Calculated properties

Crystal, Symmetry, Case, Functional, Remark, Result, expt.
Ba₂In₂O₅, "C2/m, no. 12", "substitutional lead on the indium site (Pb_In), 1 in 8", mBEEF, doubtful: it includes the strain energy of another functional's geometry, ΔE_sub 2.06 eV, -
WCo₄Al, "P3̄m1, no. 164", "(101̄0)-oriented surface, 12.0 Å film", r²SCAN, -, nearest-neighbor distance averaged over all atoms 2.405 Å; distance between the top and bottom atomic planes of the slab 11.04 Å; minimum interatomic distance 2.254 Å, -
ZnTe, "Pmmn, no. 59", "substitutional cadmium on the zinc site (Cd_Zn) (site 1 of 2), 1 in 12", r²SCAN, -, calculated largest spacing between adjacent energy levels near the Fermi level 1.712 eV; calculated ε(lowest unoccupied) − ε(highest occupied) 1.712 eV, "undoped ZnTe (phase not stated): band gap 2.26 eV (300 K, direct; zincblende and wurtzite not distinguished)"
open-framework Si (Si24), -, "substitutional cobalt dopant (Co_Si) (site 1 of 3), 1 in 60", LDA, doubtful: it includes the strain energy of another functional's geometry, ΔE_sub 2.15 eV, -
Hf₂SnSSe₅, "P3m1, no. 156", "neutral antisite selenium on the tin sublattice (Se_Sn), 36-atom cell", LDA, -, calculated largest spacing between adjacent energy levels near the Fermi level 0.287 eV; calculated ε(lowest unoccupied) − ε(highest occupied) 0.287 eV, -
spinel ZnGa2O4, Fd-3m, "P substituting for O, 1 in 16", LDA, doubtful: it includes the strain energy of another functional's geometry, ΔE_sub 6.66 eV, -
La4Zr3TiSi4, I-42m, -, TPSS, doubtful: it includes the strain energy of another functional's geometry, mixing enthalpy with respect to P4/nmm LaZrSi and P4/nmm LaTiSi 7.477 meV per atom, -
Ti2AlC, R-3m, -, optPBE-vdW, -, density of states N(E) averaged over approximately E_F ± 0.4 eV 0.451 states/eV per atom, -
In₂Sn₃S₇, "P2₁/m, no. 11", "neutral sulfur-site vacancy (V_S) (site 2 of 7), 48-atom cell, from the pure elements", r²SCAN, -, energy of formation 1.69 eV, -
Ga3AlB4N8, P3m1, -, MACE-MPA-0 (machine-learned potential), -, incompressibility 251 GPa, -
FeNiRh₄S₈, "F4̄3m, no. 216", -, OFR2, doubtful: it includes the strain energy of another functional's geometry, ΔH_f -0.57 eV atom⁻¹, -
Ga₇N₃Sb₂As₂, "P1, no. 1", -, HSE, -, D_calc 6.002 g/cm^3; nearest-neighbor distance averaged over all atoms 2.170 Å; unit-cell parameter a 6.421 Å; cell length b 6.450 Å; c-axis lattice parameter 6.456 Å; average bond length from As to its 4 closest atoms 2.460 Å, -
La₂Fe₃, "P3̄m1, no. 164", "substitutional manganese on the iron site (Mn_Fe) (6-fold site), 1 in 18", r²SCAN, -, unit-cell parameter a 4.138 Å; c-axis lattice parameter 8.166 Å; average bond length at the dopant site (6 nearest neighbors) 2.466 Å; relative change in volume per atom 0.456 %, -
InGa5P3As3, Pmm2, "neutral P vacancy (next to 3 Ga and 1 In), 24-atom cell, from the pure elements", HSE, doubtful: it includes the strain energy of another functional's geometry, energy of formation 3.25 eV, -
Mg₆Ir₂Rh, -, "film with its surfaces parallel to the (0001) planes, about 8 Å thick (on the ordered crystal's own axes)", optB88-vdW, -, E_vac − E_F 3.36 eV, -
Na₂IrO₄, "C2/m, no. 12", "(001)-oriented surface, 15.7 Å film", r²SCAN, -, nearest-neighbor distance averaged over all atoms 2.028 Å; distance between the top and bottom atomic planes of the slab 13.78 Å; minimum interatomic distance 1.820 Å, -